the gas-phase ion-pair formation e⁻ + SiOBr → SiBr⁺ + O⁻ + e⁻; CCSD(T)//ωB97X-D3(BJ) (remark: not checked against measurements); thermochemical threshold at 0 K 11.44 eV
amorphous 3:1:2 indium-gallium-zinc oxide, O atom (bonded to 3 In and 1 Zn; 3.67 Å from the defect) at an O vacancy holding one H (charge -1; as H on metal; the missing O was bonded to 3 In and 1 Zn; nearest metals In at 1.7 Å, In at 2.1 Å, In at 2.5 Å, In at 2.7 Å and Zn at 3.7 Å); LAK on r2SCAN geometries (remark: such values missed their lab check; a learned potential made the glass; it may ionize in a larger cell; metals trap two of the electrons, and in HSE06 such forms are almost never as stable as charge +1); ¹⁷O C_Q -2.57 MHz